[DFT-PBE] antiperovskite FeNi3N: formation energy = 0.13 eV per atom
[DFT-HSE06] KNaO2 [P63/mmc]: formation energy = -1.04 eV per atom